Computed values

crystal; theory; remark; migration barrier of the Mn interstitial or interstitialcy (along [001]) [eV]; migration barrier of the Mn interstitial or interstitialcy (along [1-40]) [eV]
Mn diffusion along the Σ17 (410)[001] symmetric tilt grain boundary in fcc Cu; DFT (r2SCAN); "this method missed its lab check; may depend on the cell's width"; 0.98; 1.83